Computed values

With r2SCAN, we obtain for the coherent twin interface on the (111) plane in Ge (Fd-3m) (under 2% compressive biaxial strain in the plane, repeated every 36 Å) (remark: not checked against measurements; a shift away from the gap comes only from the repetition) a calculated bandgap narrowing of -0.036 eV, a valence-band offset relative to the perfect crystal (positive when the edge is higher) of 0.020 eV and a conduction-band-edge shift with respect to the defect-free crystal, ΔE_CBM of 0.056 eV.
With HSE06 on r²SCAN geometries, we obtain for a Zn atom (bonded to 5 O at 1.99 to 2.25 Å) in amorphous In-Ga-Zn-O (In:Ga:Zn = 1:3:6) (defect-free, quenched sample 2) (remark: such values missed their lab check; a learned potential made the glass) a ⁶⁷Zn quadrupole coupling constant (C_Q) of 13.9 MHz.
With LAK with a full core hole on r²SCAN geometries, we obtain for an O atom (neighbours Ga at 1.92 Å (which has 4 O), In at 2.19 Å (5 O), In at 2.23 Å (5 O), Zn at 2.23 Å (4 O); 3.85 Å from the defect) at an O vacancy (charge 0; the missing O was bonded to 2 Ga and 1 Zn; nearest metals Ga at 2.1 Å, Ga at 2.4 Å, Zn at 2.6 Å, In at 3.6 Å and In at 3.6 Å) in low-density amorphous InGaZnO4 (4.75 g/cm³) (1 eV broadening, energy scale calibrated to ZnO's measured peak) (remark: such values missed their lab check; a learned potential made the glass) a photon energy at which the O K-edge absorption cross section first reaches 0.25 Mb of 531.62 eV, an O K-edge XAS centroid (528–548 eV) of 538.28 eV, an E_peak (O K-edge XAS, peak 1 of 4) of 534.0 eV, an energy of the 2nd of 4 maxima in the oxygen K-edge X-ray absorption spectrum of 537.2 eV, a position of the 3rd of 4 oxygen K-edge X-ray absorption peaks of 538.9 eV and an O K-edge XANES peak energy (peak 4 of 4) of 545.6 eV.
Calculations on gaseous In(NHMe)3 (name: tris(methylamido)indium) with ωB97M-V without VV10//ωB97X-D3(BJ) (remark: not checked against measurements) yield an electronic contribution to the mean static polarizability of 15.2 Å^3.
With PBEsol on r²SCAN geometries, we obtain for Li diffusing by the vacancy mechanism in Al3Sc (Pm-3m) (on Al's site, paired with a vacancy of Al) (remark: not checked against measurements) a solute–vacancy binding energy (positive = attractive) of -0.10 eV.
With r²SCAN+rVV10, we obtain for the reaction AlCl3 → AlCl2* + Cl* at a full inhibitor layer of aniline (bound by aniline → C6H6N* + ½ H2; 2.0 per nm²), less one molecule per cell, on clean tungsten (110) surface (1.48 nm² cell) (remark: not checked against measurements) a transition-state level, with the zero of energy at the separated reactants of -3.06 eV, an activation energy E_a referenced to the adsorbed state of 0.04 eV and an energy of the adsorbed products relative to the separated reactants of -3.35 eV.
Calculations on the reaction Ru(dmbd)(CO)3 → Ru(dmbd)(CO)2* + CO (Ru(dmbd)(CO)3 = tricarbonyl(2,3-dimethylbutadiene)ruthenium) at a full inhibitor layer of (dimethylamino)trimethylsilane (bound by SiMe3(NMe2) + H* → SiC3H9* + C2H7N; 0.7 per nm²) on methylated amorphous SiO2 with 2.8 Si-CH3/nm² and 1.4 OH/nm² (model of SiOCH) (1.45 nm² cell) with r²SCAN+rVV10 (remark: not checked against measurements; a product has no bond to the surface, and might desorb; one patch of a glass that a learned potential made; the slab may have a lower form) yield an energy of the adsorbed products relative to the separated reactants of 1.07 eV and a reaction energy between isolated reactants and isolated products of 1.24 eV.
With r2SCAN, we obtain for wurtzite AlN co-doped with Mg (4.17% of cation sites) and Si (4.17% of cation sites) (stress-free, one quasi-random Al44Mg2Si2N48 cell, uniform polarization reversal through the layered hexagonal structure) (remark: the same calculation in r2SCAN+rVV10 missed its lab check; real films switch at far lower fields) an E_c (intrinsic, max. path slope, forward) of 33.8 MV/cm and an intrinsic coercive field for backward switching, from the steepest slope of the energy path of 33.5 MV/cm.
With PBE0-D3(BJ)//ωB97X-D3(BJ), we obtain for the electron-induced heterolysis SnH3(CF3) → SnH3⁺ + CF3⁻ in the gas phase (remark: not checked against measurements) a thermochemical threshold at 0 K of 8.82 eV.
Calculations on the isolated neutral Fe–Ba diatomic system (lowest electronic state found, relative to the separate atoms) with scalar-relativistic LDA (remark: not checked against measurements) yield a V(r = 1.3 Å) of 30.11 eV, a V(r = 1.4 Å) of 17.18 eV, a V(r = 1.5 Å) of 9.073 eV, a V(r = 1.6 Å) of 4.093 eV, a V(r = 1.8 Å) of -0.553 eV and a V(r = 2 Å) of -2.074 eV.
With transition-state theory on rev-vdW-DF2//r²SCAN+rVV10, we obtain for the reaction MoOF4 → MoOF3* + F* at a full inhibitor layer of butanethiol (bound by BuSH → C4H9S* + ½ H2; 5.9 per nm²), less one molecule per cell, on clean molybdenum (110) surface (1.54 nm² cell, gas at 10 Pa) (remark: not checked against measurements; from a constrained structure, not a true saddle; the adsorbed precursor is ionized, so this holds only at about one per cell; the inhibitors move aside, over an unknown barrier; the top may be a constrained point on the way into the layer; with estimated vibrations) a base-10 logarithm of the per-site net rate in s⁻¹ at 250 °C, assuming no competing reactions of 4.2, a base-10 logarithm of the per-site net rate in s⁻¹ at 400 °C, assuming no competing reactions of 3.7 and a base-10 logarithm of the per-site net rate in s⁻¹ at 550 °C, assuming no competing reactions of 0.8.
Calculations on gaseous Ag(hfac)(C2Me2) (C2Me2: 2-butyne, hfac: hexafluoroacetylacetonato) with PBE0-D3(BJ) yield an Ag-L bond length (L bound through O) of 2.202 angstrom, an Ag-L bond length (L bound through C) of 2.205 angstrom, an intrinsic atomic orbital (IAO) charge of the central Ag atom of 0.80 e and a net atomic charge of the central silver atom by Bader partitioning of 0.65 e.